Computed values

corundum (Al₂O₃), complex of a Hf substitutional on Al and an interstitial H atom, spin state with total moment 0 μB for defect charge +2 and 1 μB for defect charge +1, metastable form of the defect at charge +2 / HISS + one-dimensional multiphonon theory with HSE06 coupling (remark: one charge is never the lowest (negative U); the pair isn't bound at some charges; one vibration describes it poorly; depends on where the coupling is taken; such values missed their lab check badly, and real capture can be far faster) / hole capture cross section by direct multiphonon emission at 300 K for the defect in charge state +1 7.1e-19 cm²
monoclinic HfO2 (P21/c), Sn on Hf's site next to Ta on Hf's site, net spin 1 μB at charge -2 and 2 μB at charge -3 / r2SCAN + one-dimensional multiphonon theory with HSE06 coupling (remark: the pair isn't bound at some charges; one charge would lose its carrier to a band; depends on where the coupling is taken; such values missed their lab check badly, and real capture can be far faster) / electron trapping cross-section at 300 K, direct multiphonon mechanism, trap charge -2 before capture 6.2e-24 cm²
4H-SiC, complex of a B substitutional on C and a Si monovacancy, on a hexagonal C lattice site and a quasi-cubic Si lattice site, total spin moment 1 μB in the -2 charge state and 0 μB in the -3 charge state / r2SCAN + one-dimensional multiphonon theory with HSE06 coupling (remark: the same atoms are lower as another defect; such values missed their lab check badly, and real capture can be far faster) / electron trapping cross-section at 300 K, direct multiphonon mechanism, trap charge -2 before capture 5.5e-20 cm²